crystal  space group  method  result
rutile VO2  P42/mnm  r²SCAN  shear modulus 120 GPa; Young's modulus 310 GPa
monoclinic CsNa$_{2}$FeAs$_{2}$  C2/m  r²SCAN  net magnetic moment 0.83 μB per atom
orthorhombic Na$_{3}$AlN$_{2}$  Ibam  GGA-PBE  density 2.37 g/cm³; energy above competing phases 141 meV/atom; cohesive energy 3.21 eV/atom
tetragonal EuCoGa$_{5}$  P4/mmm  r²SCAN  calculated band gap 0.00 eV
orthorhombic K$_{2}$NaAlAs$_{2}$  Ibam  r²SCAN  volume 27.1 Å³ per atom
triclinic NaMn$_{3}$O$_{6}$  P1  r²SCAN  density 4.34 g/cm³; cohesive energy 4.81 eV/atom
Ba2YHO3  P4/nmm  r²SCAN  formation energy -2.73 eV per atom
GdIr3  Pm-3m  r²SCAN  density 18.35 g/cm³; energy above competing phases 266 meV/atom; cohesive energy 6.70 eV/atom; states at Fermi level 0.97 per eV per atom
monoclinic Y$_{2}$CrTe$_{4}$  P2/m  GGA-PBE  density 5.68 g/cm³; cohesive energy 4.10 eV/atom; states at Fermi level 0.45 per eV per atom
KLaVO4  P4/nmm  r2SCAN+rVV10  volume 13.7 Å³ per atom
orthorhombic K$_{2}$PdTe$_{2}$  Immm  optB86b-vdW  volume 32.0 Å³ per atom
SrMn2O4  P21/m  a learned potential, which relaxed it where DFT didn't  volume, as a learned potential alone relaxes it 11.40 Å³ per atom; formation energy, as a learned potential alone relaxes it -2.383 eV per atom; energy above rivals, as a learned potential alone relaxes it 53 meV per atom
NaBH4  P42/nmc  r2SCAN+rVV10  calculated least direct gap 6.79 eV
orthorhombic ordered Sr$_{0.5}$Ca$_{0.5}$Os$_{2}$As$_{2}$  Cmmm  r²SCAN  bulk modulus 72 GPa
orthorhombic CsYMgTe$_{3}$  Cmcm  HSE  calculated band gap 2.40 eV
rhombohedral Y$_{2}$Ni$_{17}$  R$\bar{3}$m  r²SCAN  formation energy -0.17 eV per atom